## tetragonal cobalt nickel germanide (CoNi3Ge2) (P4mm, tetragonal), under biaxial strain of +0.8% in the (001) plane
r2SCAN results
optical reflectivity at a wavelength of 589 nm: 55.25 %
589 nm refractive index: 3.387
optical extinction coefficient at a wavelength of 589 nm: 3.321
193 nm refractive index: 1.391
optical extinction coefficient at a wavelength of 193 nm: 2.078

## cubic rubidium mercury fluoride (Rb2HgF6) (Fm-3m, cubic)
r2SCAN results
optical reflectivity at a wavelength of 589 nm: 16.50 %
589 nm refractive index: 1.516
193 nm refractive index: 1.463
optical extinction coefficient at a wavelength of 193 nm: 0.006

## InGeP (P63mc)
optPBE-vdW results
optical reflectivity at a wavelength of 589 nm: 64.45 %
589 nm refractive index: 3.853
optical extinction coefficient at a wavelength of 589 nm: 4.450
193 nm refractive index: 0.581
optical extinction coefficient at a wavelength of 193 nm: 2.188

## tetragonal CaYPd4Si2P2 (P4mm, tetragonal)
PBEsol results
optical reflectivity at a wavelength of 589 nm: 46.79 %
589 nm refractive index: 2.671
optical extinction coefficient at a wavelength of 589 nm: 2.570
193 nm refractive index: 1.878
optical extinction coefficient at a wavelength of 193 nm: 1.791

## tetragonal Sr2Rh2GeSi (P4mm, tetragonal)
TPSS results
optical reflectivity at a wavelength of 589 nm: 44.59 %
589 nm refractive index: 2.099
optical extinction coefficient at a wavelength of 589 nm: 2.356
193 nm refractive index: 1.478
optical extinction coefficient at a wavelength of 193 nm: 1.381

## sulvanite-type Cu3NbTe4
r2SCAN results
optical reflectivity at a wavelength of 589 nm: 46.32 %
589 nm refractive index: 3.307
optical extinction coefficient at a wavelength of 589 nm: 2.468
193 nm refractive index: 1.465
optical extinction coefficient at a wavelength of 193 nm: 1.609

## tetragonal Au-Ag-Ga compound Au2Ag2Ga (P4/mbm, tetragonal), -3% uniaxial strain parallel to [110]
r2SCAN results
remark: doubtful: two programs disagree under PBEsol
optical reflectivity at a wavelength of 589 nm: 83.48 %
optical extinction coefficient at a wavelength of 589 nm: 4.137
193 nm refractive index: 1.123

## trigonal MgHg5SeTe5 (P3m1, trigonal), -2.25% [1-100] uniaxial strain, lateral dimensions fixed
PBEsol results
remark: doubtful: the k-mesh, or the interpolation on it, may be too coarse
optical reflectivity at a wavelength of 589 nm: 37.27 %
589 nm refractive index: 3.294
optical extinction coefficient at a wavelength of 589 nm: 1.602

## hexagonal zirconium ruthenium silicide (ZrRuSi) (P-62m, hexagonal), shear strain of +1.2% between the [1-100] and [0001] directions
PBEsol results
optical reflectivity at a wavelength of 589 nm: 56.12 %
589 nm refractive index: 4.181
optical extinction coefficient at a wavelength of 589 nm: 3.357
193 nm refractive index: 1.971
optical extinction coefficient at a wavelength of 193 nm: 1.847

## tetragonal LaScOTe2 (P4/nmm, tetragonal)
PBEsol results
optical reflectivity at a wavelength of 589 nm: 38.91 %
589 nm refractive index: 3.513
optical extinction coefficient at a wavelength of 589 nm: 1.623
193 nm refractive index: 1.811
optical extinction coefficient at a wavelength of 193 nm: 1.895

## B2 TiRu (Pm-3m, cubic), -1.5% [111] uniaxial strain, lateral dimensions fixed
r2SCAN results
optical reflectivity at a wavelength of 589 nm: 59.28 %
589 nm refractive index: 5.726
optical extinction coefficient at a wavelength of 589 nm: 3.318
193 nm refractive index: 0.880
optical extinction coefficient at a wavelength of 193 nm: 2.941

## orthorhombic Mn-Au compound MnAu5 (Pmmn, orthorhombic), FM state
SCAN results
optical reflectivity at a wavelength of 589 nm: 54.79 %
589 nm refractive index: 1.631
optical extinction coefficient at a wavelength of 589 nm: 2.740
193 nm refractive index: 1.486
optical extinction coefficient at a wavelength of 193 nm: 1.483

## monoclinic Ga4S2Se3Te (Pm, monoclinic)
r2SCAN+D3(BJ) results
optical reflectivity at a wavelength of 589 nm: 28.08 %
589 nm refractive index: 3.175
optical extinction coefficient at a wavelength of 589 nm: 0.477
193 nm refractive index: 2.168
optical extinction coefficient at a wavelength of 193 nm: 2.335

## cubic Sr-Pt-Sn compound SrPtSn (P2_13, cubic)
r2SCAN results
optical reflectivity at a wavelength of 589 nm: 52.20 %
589 nm refractive index: 2.694
optical extinction coefficient at a wavelength of 589 nm: 2.983
193 nm refractive index: 1.257
optical extinction coefficient at a wavelength of 193 nm: 1.481

## orthorhombic iron cobalt nickel boride (Fe4Co3NiB4) (Amm2, orthorhombic)
r2SCAN results
remark: doubtful: two programs disagree under PBEsol
optical reflectivity at a wavelength of 589 nm: 54.42 %
optical extinction coefficient at a wavelength of 589 nm: 3.236
optical extinction coefficient at a wavelength of 193 nm: 1.965

## tetragonal Ir-Ni compound Ir8Ni (I4/mmm, tetragonal)
WC results
optical reflectivity at a wavelength of 589 nm: 76.53 %
589 nm refractive index: 2.814
optical extinction coefficient at a wavelength of 589 nm: 5.780
193 nm refractive index: 0.978
optical extinction coefficient at a wavelength of 193 nm: 1.904